{"formula": "rhombohedral InSn₄Te₅", "sg": "#166", "xc": "r2SCAN+rVV10", "In 5s orbital occupancy per atom": 1.5, "barycentre of the filled part of the In 5s band referenced to the Fermi energy [eV]": -4.40, "In 5p orbital occupancy per atom": 1.5, "Sn 5s orbital occupancy per atom": 1.9, "barycentre of the filled part of the Sn 5s band referenced to the Fermi energy [eV]": -6.37, "Sn 5p orbital occupancy per atom": 2.0}
{"formula": "tetragonal Sc₂NiPtC", "sg": "#123", "xc": "DFT (r2SCAN)", "C 2p orbital occupancy per atom": 3.6, "barycentre of the filled part of the C 2p band referenced to the Fermi energy [eV]": -3.71}
{"formula": "tetragonal BaMg₂Ru₂O₇", "sg": "#139", "xc": "DFT (r2SCAN)", "Ba 5p orbital occupancy per atom": 5.9, "barycentre of the filled part of the Ba 5p band referenced to the Fermi energy [eV]": -12.36, "Ru 4d orbital occupancy per atom": 5.9, "barycentre of the filled part of the Ru 4d band referenced to the Fermi energy [eV]": -4.11, "O 2p orbital occupancy per atom": 5.1, "barycentre of the filled part of the O 2p band referenced to the Fermi energy [eV]": -4.45}
{"formula": "cubic Mg₂IrPt", "sg": "#225", "xc": "DFT (r2SCAN)", "Ir 5d orbital occupancy per atom": 8.6, "barycentre of the filled part of the Ir 5d band referenced to the Fermi energy [eV]": -2.00, "Pt 5d orbital occupancy per atom": 9.3, "barycentre of the filled part of the Pt 5d band referenced to the Fermi energy [eV]": -3.24}
{"formula": "SrIn2GeSi", "sg": "P3m1", "xc": "DFT (r2SCAN)", "Ge 4p orbital occupancy per atom": 3.3, "barycentre of the filled part of the Ge 4p band referenced to the Fermi energy [eV]": -2.52, "Si 3p orbital occupancy per atom": 3.3, "barycentre of the filled part of the Si 3p band referenced to the Fermi energy [eV]": -2.64}
{"formula": "rhombohedral manganese(IV) oxide", "sg": "#166", "xc": "r2SCAN+U+rVV10", "Mn 3d orbital occupancy per atom": 4.8, "centroid of the occupied Mn 3d PDOS (E_VBM = 0) [eV]": -3.84, "O 2p orbital occupancy per atom": 4.8, "centroid of the occupied O 2p PDOS (E_VBM = 0) [eV]": -2.86}
{"formula": "tetragonal Zn₂SnSiAs₄", "sg": "#121", "xc": "DFT (r2SCAN)", "As 4s orbital occupancy per atom": 1.7, "centroid of the occupied As 4s PDOS (E_VBM = 0) [eV]": -11.04, "As 4p orbital occupancy per atom": 4.0, "centroid of the occupied As 4p PDOS (E_VBM = 0) [eV]": -3.02}
{"formula": "orthorhombic Cd₄TeSe₃", "sg": "#25", "xc": "r2SCAN+rVV10", "Se 4p orbital occupancy per atom": 5.2, "centroid of the occupied Se 4p PDOS (E_VBM = 0) [eV]": -2.29}
{"formula": "tetragonal YAu₄Al₈Si", "sg": "#139", "xc": "DFT (r2SCAN)", "Y 4d orbital occupancy per atom": 2.1, "barycentre of the filled part of the Y 4d band referenced to the Fermi energy [eV]": -2.77, "Au 5d orbital occupancy per atom": 9.5, "barycentre of the filled part of the Au 5d band referenced to the Fermi energy [eV]": -6.43, "Al 3p orbital occupancy per atom": 2.2, "barycentre of the filled part of the Al 3p band referenced to the Fermi energy [eV]": -4.05}
{"formula": "C4H2Cl2N2", "sg": "P21/c", "xc": "r2SCAN+rVV10", "Cl 3p orbital occupancy per atom": 5.0, "centroid of the occupied Cl 3p PDOS (E_VBM = 0) [eV]": -2.47}
{"formula": "monoclinic Hf₃Zr₂In₂", "sg": "#12", "xc": "DFT (r2SCAN)", "In 5p orbital occupancy per atom": 2.4, "barycentre of the filled part of the In 5p band referenced to the Fermi energy [eV]": -2.45}
{"formula": "orthorhombic Y₄AuTe₃", "sg": "#65", "xc": "r2SCAN+rVV10", "Y 4d orbital occupancy per atom": 2.2, "barycentre of the filled part of the Y 4d band referenced to the Fermi energy [eV]": -2.73, "Au 5d orbital occupancy per atom": 9.5, "barycentre of the filled part of the Au 5d band referenced to the Fermi energy [eV]": -5.15, "Te 5s orbital occupancy per atom": 1.6, "barycentre of the filled part of the Te 5s band referenced to the Fermi energy [eV]": -12.44}
{"formula": "TiTc", "sg": "Pm-3m", "xc": "DFT (r2SCAN)", "Ti 3d orbital occupancy per atom": 2.9, "barycentre of the filled part of the Ti 3d band referenced to the Fermi energy [eV]": -1.77, "Tc 4d orbital occupancy per atom": 6.3, "barycentre of the filled part of the Tc 4d band referenced to the Fermi energy [eV]": -1.97}
{"formula": "hexagonal LaCo₃Cu₂", "sg": "#191", "xc": "DFT (r2SCAN)", "La 5d orbital occupancy per atom": 2.7, "barycentre of the filled part of the La 5d band referenced to the Fermi energy [eV]": -2.86, "La 4f orbital occupancy per atom": 0.2, "barycentre of the filled part of the La 4f band referenced to the Fermi energy [eV]": -2.03, "Co 3d orbital occupancy per atom": 7.8, "barycentre of the filled part of the Co 3d band referenced to the Fermi energy [eV]": -2.34}
{"formula": "CaCu3Cr2Sb2O12", "sg": "Pn-3", "xc": "r2SCAN+U", "Sb 5p orbital occupancy per atom": 1.1, "centroid of the occupied Sb 5p PDOS (E_VBM = 0) [eV]": -5.90, "O 2p orbital occupancy per atom": 5.1, "centroid of the occupied O 2p PDOS (E_VBM = 0) [eV]": -3.60}
{"formula": "tetragonal CePt₂AlSi", "sg": "#129", "xc": "DFT (r2SCAN)", "Al 3p orbital occupancy per atom": 2.1, "barycentre of the filled part of the Al 3p band referenced to the Fermi energy [eV]": -3.19, "Si 3p orbital occupancy per atom": 2.8, "barycentre of the filled part of the Si 3p band referenced to the Fermi energy [eV]": -4.06}